Simulation summary

DFT (r2SCAN) gives Ca5Ge2N6 in C2/m a 4s orbital population per Ge atom (occupied states) of 1.0, an occupied Ge 4s band centre relative to the VBM of -10.00 eV, a 4p orbital population per Ge atom (occupied states) of 1.2, an occupied Ge 4p band centre relative to the VBM of -3.32 eV, a 2p orbital population per N atom (occupied states) of 4.6 and an occupied N 2p band centre relative to the VBM of -1.61 eV.